Calculated properties

| Compound | System | Functional | Remark | Activation barrier from the adsorbed reactant [eV] | Reverse activation barrier from the separately adsorbed products [eV] |
|---|---|---|---|---|---|
| the reaction CH3CH2I* → C2H5* + I* on Ru(0001) precovered with 0.6 cymene per nm² | 1.59 nm² cell, cymene: p-cymene | rev-vdW-DF2 | this method missed its lab check on clean surfaces' barriers | 0.41 | 1.94 |